{"formula": "CH3CHC adsorbed on Rh(111)", "xc": "rev-vdW-DF2", "shortest bond from adsorbate C to surface Rh [Å]": 1.97, "longest C-C bond length within the adsorbate [Å]": 1.50, "C-H bond length within the adsorbate [Å]": 1.10}
{"formula": "gaseous GeO", "case": "name: germanium monoxide", "xc": "ωB97M-V//ωB97X-D3(BJ)", "change in the cation's energy on relaxing from the neutral's geometry [eV]": -0.35, "change in the anion's energy on relaxing from the neutral's geometry [eV]": -0.07}
{"formula": "amorphous HfO2 with 6.7 OH groups/nm²", "case": "N atom (bonded to N and O) of intact adsorbed N2O, areal coverage of 0.84 per square nanometer", "xc": "r2SCAN on r2SCAN+rVV10 geometries", "remark": "one small patch, and a learned potential made the glass; less sure, as electrons probably drifted into a level that the hole pulls down", "Bader charge of N (with the core hole, counting its charge) [e]": -0.35, "adsorbate's gain of Bader electrons with the core hole (which overstates the charge transfer)": 0.51}
{"formula": "reaction Rh(acac) + SiH2Cl2 → Rh(SiH2Cl)(acac)Cl in the gas phase", "case": "acac: acetylacetonate", "xc": "ωB97X-D3(BJ)", "remark": "a ground state's spin is unsure", "transition-state entropy at 298 K and 1 bar (relative to the separated reactants, singlet path, step 2 of 2) [J/(mol K)]": -201.1, "zero-point contribution to the transition-state enthalpy (relative to the separated reactants, singlet path, step 2 of 2) [kJ/mol]": 4.6}
{"formula": "step in which adsorbed Al(CH3)3 and adsorbed TaCl5 react to give adsorbed Al(CH3)3Cl and adsorbed TaCl4 on Al-terminated Al3Ta(110)", "xc": "harmonic transition-state theory on optB88-vdW//rev-vdW-DF2", "remark": "the same calculation in rev-vdW-DF2 missed its lab check on barriers; the program warned about an electronic state; further bonds break past the saddle", "log10 of the backward rate constant in s⁻¹ (300 °C, per site at unit coverages)": -0.7}
{"formula": "amorphous indium-zinc oxide (1:2 In:Zn)", "case": "O atom (bonded to 2 In and 1 Zn; 3.57 Å from the defect) at an O vacancy holding one H (charge +1; as H on metal; the missing O was bonded to 2 In and 2 Zn; nearest metals Zn at 1.9 Å, In at 2.1 Å, In at 2.3 Å, Zn at 2.9 Å and Zn at 3.5 Å)", "xc": "LAK on r2SCAN geometries", "remark": "such values missed their lab check; a learned potential made the glass", "quadrupole coupling C_Q of ¹⁷O [MHz]": 3.43}
{"formula": "diamond-cubic germanium", "case": "phosphorus substitutional neighboring an arsenic substitutional, at the measured lattice, charge 0, atom: As with 3 Ge at 2.47 Å, part of the defect", "xc": "PBEsol ΔSCF on r2SCAN geometries", "remark": "such values missed their lab check; one k-point can split like atoms by about 0.3 eV; less sure, as charge may have moved towards the hole", "core-level As 3d binding-energy shift (relative to As on Ge's site at charge +1) [eV]": -0.89}
{"formula": "F–K pair (neutral atoms, isolated)", "case": "lowest state found, positive when the dipole vector (− to +) points toward K", "xc": "scalar-relativistic r2SCAN", "dipole moment (0.125 Å apart) [D]": 5.35, "dipole moment (0.15 Å apart) [D]": 5.10, "dipole moment (0.2 Å apart) [D]": 4.79, "dipole moment (0.25 Å apart) [D]": 4.42, "dipole moment (0.3 Å apart) [D]": 3.23, "dipole moment (0.35 Å apart) [D]": 1.12}
{"formula": "the reaction CHC* → C2* + H* on Ni-terminated δ-Ni2Si(100) (axes b < a < c)", "xc": "rev-vdW-DF2", "remark": "not checked against measurements", "reaction energy (each species adsorbed separately) [eV]": 0.34}
{"formula": "gas-phase reaction SbEt3 → SbEt2 + Et", "xc": "r2SCAN-D4//PBE0-D3(BJ)", "bond dissociation enthalpy at 298 K [kJ/mol]": 210.2}
{"formula": "EtSH adsorbed on fluorinated β-Ga2O3(010), with 2.9 terminal F and 8.7 bridging F per nm²", "case": "non-dissociative adsorption, θ = 0.73 nm⁻²", "xc": "r2SCAN+rVV10", "remark": "not checked against measurements; the surface is metastable, as it has a lower form; a bond of the surface opens", "adsorption energy (negative if bound) [eV]": -1.71}
{"formula": "Si0.5Ge0.5(100)-(2×1) surface, each dimer atom capped by one F", "case": "etch step F2(g) → F (on a further Ge) + F (on its neighbour Si and the site's own Ge), with the surface's Si-Ge (the named bond) parted (the first reaction of F2 near the Ge-Si back bond of (*Si)2(*SiF)GeF), at a site where one Si atom starts bonded to Si at 2.35, Ge at 2.39, Ge at 2.40, Ge at 2.40 Å, 1.22 nm² cell", "xc": "RPBE//r2SCAN+rVV10", "remark": "r2SCAN+rVV10 missed its lab check on barriers; another bond may react more easily; one random arrangement of the alloy", "activation barrier (from the adsorbed state) [eV]": 0.09, "transition-state energy (relative to the separated reactants) [eV]": 0.27, "reverse barrier [eV]": 4.43, "overall barrier (largest rise from any state to a later one) [eV]": 0.27}